Calculated properties

PBEsol with a finer k-mesh on r2SCAN+rVV10 geometries predicts that FE Hf0.5Zr0.5O2 (orthorhombic, Pca21, (001) orientation) contacted on both sides by ZrN(001) electrodes shorted together (8 cation planes thick, ordered alloy, rock-salt ZrN strained to fit the film, abrupt single-domain model, polarization counted from cubic fluorite, polarized from bottom to top, with one O moved from the film's outermost layer into the electrode at the top interface, one per 53 Å², neutral cell) (remark: the same calculation in r2SCAN+rVV10 missed its lab check) has an energy to remove that O from the film and insert it into the electrode of 3.18 eV.